Calculated properties

| Formula | Symmetry | Method | Result |
|---|---|---|---|
| Tm-Zn-Ga compound TmZnGa | P6$_3$/mmc | r2SCAN | interband ε$_2$ at 3 eV 11; interband ε$_2$ at 5 eV 10 |
| Y-Ni-Zn compound YNiZn$_2$ | Cmcm | r2SCAN | interband ε$_2$ at 0.5 eV 66; interband ε$_2$ at 0.75 eV 47; interband ε$_2$ at 1 eV 32; interband ε$_2$ at 1.25 eV 26; interband ε$_2$ at 1.5 eV 20; interband ε$_2$ at 2 eV 17 |
| ScIrGa5 | P4/mmm | r2SCAN | interband ε$_2$ at 0.5 eV 46; interband ε$_2$ at 0.75 eV 38; interband ε$_2$ at 1 eV 33; interband ε$_2$ at 1.25 eV 25; interband ε$_2$ at 1.5 eV 22; interband ε$_2$ at 2 eV 20 |
| Hf-Rh-Pt-In compound HfRhPtIn | I$\bar{4}$m2 | r2SCAN | interband ε$_2$ at 0.5 eV 44; interband ε$_2$ at 0.75 eV 31; interband ε$_2$ at 1 eV 27; interband ε$_2$ at 1.25 eV 23; interband ε$_2$ at 1.5 eV 22; interband ε$_2$ at 2 eV 25 |
| Ta$_3$H$_2$ (tantalum hydride) | C2/m | r2SCAN | interband ε$_2$ at 3 eV 16; interband ε$_2$ at 5 eV 16 |
| HfZr$_2$NbN$_4$ (hafnium zirconium niobium nitride) | P2/m | r2SCAN | interband ε$_2$ at 0.5 eV 75; interband ε$_2$ at 0.75 eV 59; interband ε$_2$ at 1 eV 42; interband ε$_2$ at 1.25 eV 19; interband ε$_2$ at 1.5 eV 11; interband ε$_2$ at 2 eV 4.8 |
| Ca4PdAl3 | Pmm2 | r2SCAN | interband ε$_2$ at 3 eV 4.3; interband ε$_2$ at 5 eV 4.4 |
| Ca-Mg-Al compound CaMgAl$_3$ | I$\bar{4}$m2 | r2SCAN | interband ε$_2$ at 3 eV 20; interband ε$_2$ at 5 eV 3.3 |
| Ag3Au | Pmmm | r2SCAN | interband ε$_2$ at 3 eV 3.5; interband ε$_2$ at 5 eV 4.3 |
| Co-Ir-Pd compound CoIrPd | Pmmn | r2SCAN | interband ε$_2$ at 3 eV 15; interband ε$_2$ at 5 eV 5.8 |
| Mg$_2$Ni$_2$Ge$_3$ (magnesium nickel germanide) | C2/m | r2SCAN | interband ε$_2$ at 3 eV 15; interband ε$_2$ at 5 eV 9.8 |
| Y-Rh-Pd compound YRhPd$_4$ | Cmmm | r2SCAN | interband ε$_2$ at 3 eV 11; interband ε$_2$ at 5 eV 7.0 |
| Zr-Ni-Ga compound Zr$_6$Ni$_{16}$Ga$_7$ | Fm$\bar{3}$m | r2SCAN | interband ε$_2$ at 3 eV 13; interband ε$_2$ at 5 eV 7.0 |
| YScCu2Ge2 | P-3m1 | r2SCAN | interband ε$_2$ at 0.5 eV 27; interband ε$_2$ at 0.75 eV 30; interband ε$_2$ at 1 eV 35; interband ε$_2$ at 1.25 eV 21; interband ε$_2$ at 1.5 eV 24; interband ε$_2$ at 2 eV 16 |
| Ba-Cu-Zn compound Ba$_2$CuZn$_2$ | C2/m | r2SCAN | interband ε$_2$ at 3 eV 5.2; interband ε$_2$ at 5 eV 3.3 |
| Ca$_2$P (calcium phosphide) | I4/mmm | r2SCAN+rVV10 | interband ε$_2$ at 0.5 eV 2.6; interband ε$_2$ at 0.75 eV 2.7; interband ε$_2$ at 1 eV 2.7; interband ε$_2$ at 1.25 eV 2.9; interband ε$_2$ at 1.5 eV 4.0; interband ε$_2$ at 2 eV 4.4 |
| zirconium monotelluride | P4/nmm | r2SCAN+rVV10 | interband ε$_2$ at 0.5 eV 58; interband ε$_2$ at 0.75 eV 35; interband ε$_2$ at 1 eV 19; interband ε$_2$ at 1.25 eV 15; interband ε$_2$ at 1.5 eV 14; interband ε$_2$ at 2 eV 14 |
| Ti-Mn-Pd compound TiMnPd$_2$ | I4/mmm | r2SCAN | interband ε$_2$ at 3 eV 18; interband ε$_2$ at 5 eV 8.3 |
| Ca-Rh-In-Ga compound Ca$_2$Rh$_5$InGa$_2$ | P4/mbm | r2SCAN | interband ε$_2$ at 0.5 eV 84; interband ε$_2$ at 0.75 eV 44; interband ε$_2$ at 1 eV 22; interband ε$_2$ at 1.25 eV 20; interband ε$_2$ at 1.5 eV 20; interband ε$_2$ at 2 eV 17 |
| K6Au2HgO | C2/m | r2SCAN | interband ε$_2$ at 3 eV 5.1; interband ε$_2$ at 5 eV 2.0 |
| Nb-Ag-Zn compound NbAg$_4$Zn$_5$ | P4/mmm | r2SCAN | interband ε$_2$ at 3 eV 11; interband ε$_2$ at 5 eV 5.7 |
| Ti-Pd-Cu compound TiPd$_6$Cu$_2$ | C2/m | r2SCAN | interband ε$_2$ at 3 eV 15; interband ε$_2$ at 5 eV 5.9 |
| NiPt$_2$Se$_6$ (nickel platinum selenide) | C2/m | r2SCAN+rVV10 | interband ε$_2$ at 0.5 eV 4.5; interband ε$_2$ at 0.75 eV 9.0; interband ε$_2$ at 1 eV 12; interband ε$_2$ at 1.25 eV 17; interband ε$_2$ at 1.5 eV 18; interband ε$_2$ at 2 eV 18 |
| Zr$_2$Se (zirconium selenide) | P4/nmm | r2SCAN | interband ε$_2$ at 0.5 eV 12; interband ε$_2$ at 0.75 eV 17; interband ε$_2$ at 1 eV 28; interband ε$_2$ at 1.25 eV 25; interband ε$_2$ at 1.5 eV 20; interband ε$_2$ at 2 eV 17 |
| Sr-Pt-Ga compound Sr$_4$Pt$_2$Ga$_3$ | C2/m | r2SCAN | interband ε$_2$ at 0.5 eV 61; interband ε$_2$ at 0.75 eV 49; interband ε$_2$ at 1 eV 35; interband ε$_2$ at 1.25 eV 22; interband ε$_2$ at 1.5 eV 19; interband ε$_2$ at 2 eV 12 |
| Dy-Mg-Ag compound DyMgAg | P$\bar{6}$2m | r2SCAN | interband ε$_2$ at 0.5 eV 108; interband ε$_2$ at 0.75 eV 51; interband ε$_2$ at 1 eV 29; interband ε$_2$ at 1.25 eV 20; interband ε$_2$ at 1.5 eV 20; interband ε$_2$ at 2 eV 16 |
| dimanganese arsenide | P4/nmm | r2SCAN | interband ε$_2$ at 0.5 eV 13; interband ε$_2$ at 0.75 eV 15; interband ε$_2$ at 1 eV 16; interband ε$_2$ at 1.25 eV 22; interband ε$_2$ at 1.5 eV 18; interband ε$_2$ at 2 eV 16 |
| Ta$_3$Zn$_3$N (tantalum zinc nitride) | Fd$\bar{3}$m | r2SCAN | interband ε$_2$ at 3 eV 14; interband ε$_2$ at 5 eV 14 |
| Mg-Cu-Bi compound MgCuBi | P6$_3$mc | r2SCAN | interband ε$_2$ at 0.5 eV 2.4; interband ε$_2$ at 0.75 eV 4.1; interband ε$_2$ at 1 eV 9.7; interband ε$_2$ at 1.25 eV 20; interband ε$_2$ at 1.5 eV 22; interband ε$_2$ at 2 eV 27 |
| Ni-Zn compound Ni$_3$Zn$_4$ | P6$_3$/m | r2SCAN | interband ε$_2$ at 0.5 eV 70; interband ε$_2$ at 0.75 eV 52; interband ε$_2$ at 1 eV 35; interband ε$_2$ at 1.25 eV 31; interband ε$_2$ at 1.5 eV 24; interband ε$_2$ at 2 eV 14 |
| La$_2$CuAl$_6$Si$_4$ (lanthanum copper aluminum silicide) | R$\bar{3}$m | r2SCAN | interband ε$_2$ at 0.5 eV 25; interband ε$_2$ at 0.75 eV 16; interband ε$_2$ at 1 eV 18; interband ε$_2$ at 1.25 eV 16; interband ε$_2$ at 1.5 eV 16; interband ε$_2$ at 2 eV 18 |
| Ca-Mg-Rh compound Ca$_8$MgRh$_2$ | C2/m | r2SCAN | interband ε$_2$ at 3 eV 5.3; interband ε$_2$ at 5 eV 2.9 |